Within r²SCAN+rVV10 on rev-vdW-DF2 geometries, an ordered monolayer of the amine C10H6F17N (R-NH2 → RNH2*, R = 1H,1H,2H,2H-perfluorodecyl) on bare WC(0001), ending in W (1-molecule cell, 3.42 molecules/nm²) (remark: not checked against measurements) is found to have a ΔE_rxn per molecule (vs uncoated surface + gas, negative if favourable) of -2.17 eV and a WF of the uncoated surface of 5.16 eV.
An ordered monolayer of the sulfonic acid C18H38O3S (R-SO3H → RSO3* + ½ H2, R = octadecyl) on bare NiAl(110) surface (2-molecule cell, 3.46 molecules/nm²) was studied in BEEF-vdW on rev-vdW-DF2 geometries (remark: not checked against measurements), where its ΔE_rxn per molecule (vs uncoated surface + gas, negative if favourable) equals -2.71 eV and its WF of the uncoated surface equals 4.90 eV.
An ordered monolayer of the amine C6H7N (R-NH2 → RNH2*, R = phenyl) on bare (110)-oriented tantalum surface (2-molecule cell, 3.72 molecules/nm²) was studied in rev-vdW-DF2 (remark: not checked against measurements; a ring has leant over, and binds through its carbons), where its ΔE_rxn per molecule (vs uncoated surface + gas, negative if favourable) equals -1.72 eV and its area-normalised energy of reaction between the uncoated substrate and the vapour (negative when exothermic) equals -6.4 eV/nm².
An ordered monolayer of the thiol C18H38S (R-SH → RS* + ½ H2, R = octadecyl) on bare RuAl(110) (5.32 molecules per nm², 2 per cell) was studied in BEEF-vdW on rev-vdW-DF2 geometries (remark: not checked against measurements; r2SCAN+rVV10's magnetism here may be an artefact), where its ΔE_rxn per molecule (vs uncoated surface + gas, negative if favourable) equals -2.54 eV and its WF of the uncoated surface equals 4.91 eV.
An ordered monolayer of the sulfonic acid C12H26O3S (R-SO3H → RSO3* + H*, R = dodecyl, H* on a surface anion) on bare AlN(10-10) surface (2-molecule cell, 2.59 molecules/nm²) was studied in optB88-vdW on rev-vdW-DF2 geometries (remark: not checked against measurements), where its ΔE_rxn per molecule (vs uncoated surface + gas, negative if favourable) equals -6.30 eV.
An ordered monolayer of the carboxylic acid C9H18O2 (R-COOH → RCOO* + ½ H2, R = octyl) on bare TiC(100) surface (2-molecule cell, 4.29 molecules/nm²) was studied in r²SCAN+rVV10 on rev-vdW-DF2 geometries (remark: not checked against measurements), where its ΔE_rxn per molecule (vs uncoated surface + gas, negative if favourable) equals -1.67 eV and its WF of the uncoated surface equals 4.55 eV.
An ordered monolayer of the carboxylic acid C7H6O2 (R-COOH → RCOO* + ½ H2, R = phenyl) on bare (0001)-oriented titanium surface (2-molecule cell, 4.49 molecules/nm²) was studied in rev-vdW-DF2 (remark: not checked against measurements; r2SCAN+rVV10's magnetism here may be an artefact; a carboxylate has bent over, and binds through its carbon too; without spin, though the layer may be magnetic), where its ΔE_rxn per molecule (vs uncoated surface + gas, negative if favourable) equals -5.19 eV and its area-normalised energy of reaction between the uncoated substrate and the vapour (negative when exothermic) equals -23.3 eV/nm².
An ordered monolayer of the thiol C7H8S (R-SH → RS* + H*, R = benzyl, H* on a surface anion) on bare α-Al2O3(0001) (2.56 molecules per nm², 1 per cell) was studied in BEEF-vdW on rev-vdW-DF2 geometries (remark: not checked against measurements), where its ΔE_rxn per molecule (vs uncoated surface + gas, negative if favourable) equals -1.82 eV.
An ordered monolayer of the carboxylic acid C19H38O2 (R-COOH → RCOO* + ½ H2, R = octadecyl) on bare (0001)-oriented rhenium surface (1-molecule cell, 5.08 molecules/nm²) was studied in r²SCAN+rVV10 on rev-vdW-DF2 geometries (remark: not checked against measurements), where its ΔE_rxn per molecule (vs uncoated surface + gas, negative if favourable) equals -2.99 eV and its WF of the uncoated surface equals 5.17 eV.
An ordered monolayer of the carboxylic acid C11H5F17O2 (R-COOH → RCOO* + ½ H2, R = 1H,1H,2H,2H-perfluorodecyl) on bare (110)-oriented niobium surface (1-molecule cell, 2.61 molecules/nm²) was studied in rev-vdW-DF2 (remark: not checked against measurements; a carboxylate has bent over, and binds through its carbon too), where its ΔE_rxn per molecule (vs uncoated surface + gas, negative if favourable) equals -3.83 eV and its area-normalised energy of reaction between the uncoated substrate and the vapour (negative when exothermic) equals -10.0 eV/nm².
An ordered monolayer of the phosphonic acid C18H39O3P (R-PO(OH)2 → RPO3H* + H*, R = octadecyl, H* on a surface anion) on bare tetragonal SrTiO3(001), TiO2-ended (2-molecule cell, 2.2 molecules/nm²) was studied in rev-vdW-DF2 (remark: not checked against measurements), where its ΔE_rxn per molecule (vs uncoated surface + gas, negative if favourable) equals -4.29 eV and its area-normalised energy of reaction between the uncoated substrate and the vapour (negative when exothermic) equals -9.5 eV/nm².
Within BEEF-vdW on rev-vdW-DF2 geometries, an ordered monolayer of the thiol C6HF5S (R-SH → RS* + H*, R = pentafluorophenyl, H* on a surface anion) on adsorbate-free anatase TiO2(101) (2-molecule cell, 3.45 molecules/nm²) (remark: not checked against measurements) is found to have a ΔE_rxn per molecule (vs uncoated surface + gas, negative if favourable) of -0.56 eV.
Within optB88-vdW on rev-vdW-DF2 geometries, an ordered monolayer of the thiol C4H10S (R-SH → RS* + ½ H2, R = butyl) on clean β-Mo2N (001) surface (2-molecule cell, 3.69 molecules/nm²) (remark: not checked against measurements; r2SCAN+rVV10's magnetism here may be an artefact; the uncoated surface has a lower, rebuilt form) is found to have a ΔE_rxn per molecule (vs uncoated surface + gas, negative if favourable) of -2.47 eV.
An ordered monolayer of the carboxylic acid C11H5F17O2 (R-COOH → RCOO* + ½ H2, R = 1H,1H,2H,2H-perfluorodecyl) on bare (111)-oriented iridium surface (1-molecule cell, 2.62 molecules/nm²) was studied in r²SCAN+rVV10 on rev-vdW-DF2 geometries (remark: not checked against measurements; a thicker slab probably binds a little more strongly), where its ΔE_rxn per molecule (vs uncoated surface + gas, negative if favourable) equals -1.68 eV.
Within optB88-vdW on rev-vdW-DF2 geometries, an ordered monolayer of the phosphonic acid C11H26NO3P (R-PO(OH)2 → RPO3H* + ½ H2, R = 11-aminoundecyl) on bare (0001)-oriented cobalt surface (1-molecule cell, 4.76 molecules/nm²) (remark: not checked against measurements) is found to have a ΔE_rxn per molecule (vs uncoated surface + gas, negative if favourable) of -3.16 eV.
Within r²SCAN+rVV10 on rev-vdW-DF2 geometries, an ordered monolayer of the phosphonic acid C11H26NO3P (R-PO(OH)2 → RPO3H* + ½ H2, R = 11-aminoundecyl) on bare Au(111) (3.43 molecules per nm², 1 per cell) (remark: not checked against measurements; without the herringbone reconstruction) is found to have a ΔE_rxn per molecule (vs uncoated surface + gas, negative if favourable) of -1.49 eV and a WF of the uncoated surface of 5.26 eV.
An ordered monolayer of the phosphonic acid C10H6F17O3P (R-PO(OH)2 → RPO3* + H2, R = 1H,1H,2H,2H-perfluorodecyl) on bare (111)-oriented aluminum surface (1-molecule cell, 2.42 molecules/nm²) was studied in BEEF-vdW on rev-vdW-DF2 geometries (remark: not checked against measurements; a thicker slab binds a little more weakly), where its ΔE_rxn per molecule (vs uncoated surface + gas, negative if favourable) equals -3.91 eV.
Within BEEF-vdW on rev-vdW-DF2 geometries, an ordered monolayer of C6H6O (R-OH → RO* + H*, R = phenyl, H* on a surface anion) on bare GaN(10-10) (2.43 molecules per nm², 2 per cell) (remark: not checked against measurements) is found to have a ΔE_rxn per molecule (vs uncoated surface + gas, negative if favourable) of -2.74 eV.
An ordered monolayer of the carboxylic acid C7H6O2 (R-COOH → RCOO* + H*, R = phenyl, H* on a surface anion) on bare La2O3(0001) in its hexagonal polymorph (2-molecule cell, 3.74 molecules/nm²) was studied in optB88-vdW on rev-vdW-DF2 geometries (remark: not checked against measurements; includes a rearrangement of the surface), where its ΔE_rxn per molecule (vs uncoated surface + gas, negative if favourable) equals -2.40 eV.
An ordered monolayer of the amine C6H7N (R-NH2 → RNH2*, R = phenyl) on (001) face of bare monoclinic ZrO2 (2-molecule cell, 2.48 molecules/nm²) was studied in BEEF-vdW on rev-vdW-DF2 geometries (remark: not checked against measurements; the surface may rebuild to a lower form; includes a rearrangement of the surface), where its ΔE_rxn per molecule (vs uncoated surface + gas, negative if favourable) equals -1.18 eV.
An ordered monolayer of the sulfonic acid C10H5F17O3S (R-SO3H → RSO3* + H*, R = 1H,1H,2H,2H-perfluorodecyl, H* on a surface anion) on bare β-Ga2O3(010) (2.91 molecules per nm², 2 per cell) was studied in rev-vdW-DF2 (remark: not checked against measurements; the uncoated surface has a lower, rebuilt form), where its ΔE_rxn per molecule (vs uncoated surface + gas, negative if favourable) equals -3.47 eV and its area-normalised energy of reaction between the uncoated substrate and the vapour (negative when exothermic) equals -10.1 eV/nm².
Within BEEF-vdW on rev-vdW-DF2 geometries, an ordered monolayer of the carboxylic acid C5H10O2 (R-COOH → RCOO* + ½ H2, R = butyl) on bare CoSi2(111), ending in a Si-Co-Si trilayer (2-molecule cell, 4.1 molecules/nm²) (remark: not checked against measurements) is found to have a ΔE_rxn per molecule (vs uncoated surface + gas, negative if favourable) of -1.26 eV and a WF of the uncoated surface of 5.37 eV.
Within optB88-vdW on rev-vdW-DF2 geometries, an ordered monolayer of the alcohol C8H18O (R-OH → RO* + ½ H2, R = octyl) on bare (111)-oriented rhodium surface (1-molecule cell, 5.36 molecules/nm²) (remark: not checked against measurements) is found to have a ΔE_rxn per molecule (vs uncoated surface + gas, negative if favourable) of -1.12 eV.
Within rev-vdW-DF2, an ordered monolayer of the thiol C10H5F17S (R-SH → RS* + H*, R = 1H,1H,2H,2H-perfluorodecyl, H* on a surface anion) on bare MgO(100) surface (1-molecule cell, 2.84 molecules/nm²) (remark: not checked against measurements; protons moved, so the layer isn't quite the equation's product) is found to have a ΔE_rxn per molecule (vs uncoated surface + gas, negative if favourable) of -1.16 eV and an area-normalised energy of reaction between the uncoated substrate and the vapour (negative when exothermic) of -3.3 eV/nm².
An ordered monolayer of the thiol C12H10S (R-SH → RS* + ½ H2, R = biphenyl-4-yl) on bare (111)-oriented nickel surface (2-molecule cell, 3.85 molecules/nm²) was studied in optB88-vdW on rev-vdW-DF2 geometries (remark: not checked against measurements), where its ΔE_rxn per molecule (vs uncoated surface + gas, negative if favourable) equals -2.52 eV.
Within optB88-vdW on rev-vdW-DF2 geometries, an ordered monolayer of the thiol C18H38S (R-SH → RS* + H*, R = octadecyl, H* on a surface anion) on bare RuO2(110) surface (2-molecule cell, 3.4 molecules/nm²) (remark: not checked against measurements; r2SCAN+rVV10's magnetism here may be an artefact; without spin, though the layer may be magnetic) is found to have a ΔE_rxn per molecule (vs uncoated surface + gas, negative if favourable) of -4.13 eV.
Within optB88-vdW on rev-vdW-DF2 geometries, an ordered monolayer of the phosphonic acid C4H11O3P (R-PO(OH)2 → RPO3H* + H*, R = butyl, H* on a surface anion) on uncoated rutile-phase GeO2(110) (3-molecule cell, 4.2 molecules/nm²) (remark: not checked against measurements; sensitive to the slab's thickness; not every molecule is bonded to the surface; protons moved, so the layer isn't quite the equation's product) is found to have a ΔE_rxn per molecule (vs uncoated surface + gas, negative if favourable) of -2.90 eV.
Within BEEF-vdW on rev-vdW-DF2 geometries, an ordered monolayer of the carboxylic acid C7H5F9O2 (R-COOH → RCOO* + ½ H2, R = 1H,1H,2H,2H-perfluorohexyl) on bare (100)-oriented copper surface (1-molecule cell, 2.25 molecules/nm²) (remark: not checked against measurements) is found to have a ΔE_rxn per molecule (vs uncoated surface + gas, negative if favourable) of -1.02 eV and a WF of the uncoated surface of 4.73 eV.
Within BEEF-vdW on rev-vdW-DF2 geometries, an ordered monolayer of the alcohol C10H5F17O (R-OH → RO* + H*, R = 1H,1H,2H,2H-perfluorodecyl, H* on a surface anion) on bare rutile SnO2(110) (3.11 molecules per nm², 2 per cell) (remark: not checked against measurements; sensitive to the slab's thickness) is found to have a ΔE_rxn per molecule (vs uncoated surface + gas, negative if favourable) of -2.18 eV.
An ordered monolayer of the thiol C12H26S (R-SH → RS* + ½ H2, R = dodecyl) on bare Ru(10-10) (4.36 molecules per nm², 1 per cell) was studied in BEEF-vdW on rev-vdW-DF2 geometries (remark: not checked against measurements), where its ΔE_rxn per molecule (vs uncoated surface + gas, negative if favourable) equals -2.78 eV and its WF of the uncoated surface equals 4.96 eV.
Within rev-vdW-DF2, an ordered monolayer of the amine C4H11N (R-NH2 → RNH2*, R = butyl) on bare ZrN(100) (3.82 molecules per nm², 2 per cell) (remark: not checked against measurements) is found to have a ΔE_rxn per molecule (vs uncoated surface + gas, negative if favourable) of -1.22 eV, an area-normalised energy of reaction between the uncoated substrate and the vapour (negative when exothermic) of -4.7 eV/nm² and a WF of the uncoated surface of 2.73 eV.
Within rev-vdW-DF2, an ordered monolayer of the carboxylic acid C7H5F9O2 (R-COOH → RCOO* + ½ H2, R = 1H,1H,2H,2H-perfluorohexyl) on bare TiN(100) surface (2-molecule cell, 3.74 molecules/nm²) (remark: not checked against measurements) is found to have a ΔE_rxn per molecule (vs uncoated surface + gas, negative if favourable) of -2.59 eV, an area-normalised energy of reaction between the uncoated substrate and the vapour (negative when exothermic) of -9.7 eV/nm² and a WF of the uncoated surface of 3.20 eV.